- low-density amorphous InGaZnO₄ (4.75 g/cm³), Ga atom (bonded to 4 O; 3.19 Å from the defect) at an O vacancy holding two H (charge 0; as two H on metals; the missing O was bonded to 2 In and 1 Ga; nearest metals Ga at 1.7 Å, In at 2.0 Å, In at 2.4 Å, Ga at 3.3 Å and Zn at 3.8 Å): r2SCAN (remark: not checked against measurements; a learned potential made the glass; with the core hole its sign may differ) initial-state ΔBE(Ga 1s) vs. the Ga mean in the defect-free film -0.10 eV, initial-state Ga 1s core-level binding energy shift relative to the same atom in the defect-free structure 0.03 eV